According to HSE06, the (010) surface of IrBa3O6 (C2/m) (thickness t = 9.0 Å) (remark: not the ground state; doubtful: the cells may differ in a second way, such as a distortion that only some of them made, so their differences needn't come from the stated change) has a computed bandgap of 1.2 eV. According to HSE06, substitutional strontium on the lanthanum site in PdLaSi (P2_13) (1-in-8 replacement) has a substitution energy E_sub of 0.9 eV. According to r2SCAN, Nb3Ta2Ge (Cmmm) has a volume per atom of 18 Å³/atom. According to PBEsol, the (100) surface of Ca2Rh2Sb (C2/c) (9.6 Å film) has a work function Φ of 3.4 eV. At the r2SCAN+SOC level, a neutral In-on-Sr antisite in Sr2Mg5In3 (P-4m2) (30-atom cell) shows a D(E) averaged from about 0.4 eV below to about 0.4 eV above E_F of 0.434 states/eV per atom. According to PBEsol, La2Cu8AlIn (Immm) has a D(E) averaged from about 0.4 eV below to about 0.4 eV above E_F of 0.538 states/eV per atom and an energy of mixing ΔE_mix (reference states: LaCu4In and LaCu4Al, both in space group Cmmm) of 3.645 meV per atom. According to LDA, the (11-20) surface of ZnHg4Se2Te3 (R3m) (thickness t = 8.9 Å) has an EA of 4.4 eV. At the LDA level, TiSi2C3 (P3m1) (remark: doubtful) shows a CBM effective mass of 0.97 m₀. At the WC level, BaLi2As2 (I4/mmm) (remark: doubtful: it includes the strain energy of another functional's geometry) shows a ΔH_f of -0.9 eV/atom. According to r2SCAN+D3(BJ)-ATM, a neutral cesium vacancy in ZrAgCsF6 (P312) (54-atom host supercell) has a total magnetic moment per cell of 1 μ_B and a maximum local spin moment of 0.129 μ_B. At the HSE06 level, CoRhRu (I4mm) (remark: doubtful: it includes the strain energy of another functional's geometry) shows a ΔH_f of 0.1 eV/atom. At the r2SCAN+rVV10 level, substitutional mercury on the antimony site in SbAsS3 (Pnma) (1-in-8 replacement) (remark: doubtful: the cells may differ in a second way, such as a distortion that only some of them made, so their differences needn't come from the stated change) shows a substitution energy E_sub of 1.1 eV.